DFT results

Formula & Symmetry & System & measured & Method & Remark & Result \\
\hline
CuZnGaSe$_3$ & Cm & Cr$_\text{Zn}$ & - & r2SCAN with HSE06 band edges & - & charge-state transition level (1+/0) referenced to the VBM 0.28 eV; charge-state transition level (1+/0) under the CBM 0.92 eV; charge-state transition level (0/1-) referenced to the VBM 1.12 eV; charge-state transition level (0/1-) under the CBM 0.07 eV \\
Ca4AsPO & I4mm & P vacancy & - & r2SCAN with HSE06 band edges & further charges may be stable & charge-state transition level (3+/2+) referenced to the VBM 0.25 eV; charge-state transition level (3+/2+) under the CBM 1.78 eV; charge-state transition level (2+/1+) referenced to the VBM 1.01 eV; charge-state transition level (2+/1+) under the CBM 1.01 eV; charge-state transition level (1+/0) referenced to the VBM 2.02 eV; charge-state transition level (1+/0) under the CBM 0.01 eV \\
hexagonal La$_2$O$_3$ & - & Au$_\text{La}$ & - & r2SCAN with HSE06 band edges & further charges may be stable & charge-state transition level (3+/2+) referenced to the VBM 0.73 eV; charge-state transition level (3+/2+) under the CBM 4.56 eV; charge-state transition level (2+/0) referenced to the VBM 1.17 eV; charge-state transition level (2+/0) under the CBM 4.12 eV; charge-state transition level (0/2-) referenced to the VBM 2.27 eV; charge-state transition level (0/2-) under the CBM 3.02 eV \\
Si & - & Au$_\text{Si}$ & Si (Fd-3m): defect level above the valence band 0.35 eV (for Au, donor), defect level above the valence band 0.58 eV (for Au, 300 K, acceptor) & r2SCAN meta-GGA & - & charge-state transition level (1+/0) referenced to the VBM 0.08 eV; charge-state transition level (0/1-) referenced to the VBM 0.52 eV \\